Computed values

crystal & system & theory & remark & barrier to interstitial diffusion of C along [$\bar{1}$01] [eV] & barrier to interstitial diffusion of C along [1$\bar{2}$1] [eV] \\
\hline
carbon interfacial diffusion at the coincidence-lattice interface of Ir(111) against N-terminated WC-type TaN(0001) & coincidence-site match of 16:13 surface cells, θ = 13.9°, TaN strain 2.7%, 2.7% & r2SCAN & this method missed its lab check; an idealized interface & 1.12 & 1.12 \\